Computed values

r²SCAN+rVV10 gives Ba2SbO2SBr (space group P2_1/m) a cell volume per atom of 26 Å³ per atom.
DFT-r2SCAN gives Sr5PdAg2 (space group Pbam) a V_zz at the Pd nucleus of -6.66 ×10²¹ V/m², a Pd-site field-gradient asymmetry parameter of 0.37, an absolute value of eQV_zz/h at the palladium nucleus of 106 MHz, a position of the highest-frequency peak in the palladium NQR spectrum of 31.1 MHz, a V_zz at the Ag nucleus of -1.63 ×10²¹ V/m² and an Ag-site field-gradient asymmetry parameter of 0.02.
DFT-r2SCAN gives Rb2AgPu3O12 (space group R-3m) an electron mass m* in the basal (ab) plane of 1.4 m_e.
r²SCAN+rVV10 gives Ba4Si3Br2 (space group P21/c) a 5p orbital population per Ba atom (occupied states) of 5.9, a barium 5p band centre (filled states only, valence band top at zero) of -14.08 eV, a 3p orbital population per Si atom (occupied states) of 3.6, a silicon 3p band centre (filled states only, valence band top at zero) of -2.01 eV, a 4p orbital population per Br atom (occupied states) of 5.8 and a bromine 4p band centre (filled states only, valence band top at zero) of -4.92 eV.
r²SCAN+rVV10 predicts that Mn2PtSe6 (space group C2/m) has a Bader partial charge averaged over Mn sites of 1.16 e, a Bader partial charge averaged over Pt sites of 0.19 e and a Bader partial charge averaged over Se sites of -0.42 e.
DFT-HSE06 gives Rb3SmTb2S6 (space group C2/m) (remark: 4f levels left out) a calculated direct gap E_g^dir of 3.54 eV.
r²SCAN+U gives MnTi2O4 (space group I4_1/a) an average Bader volume of Mn of 12.1 Å³, an average Bader volume of Ti of 8.2 Å³ and an average Bader volume of O of 13.3 Å³.
DFT-r2SCAN predicts that YbAgSi (space group P-62m) has a volume dependence of the magnetic moment, ∂ln m/∂ln V of -0.69 and a bulk modulus (K) of 80.5 GPa.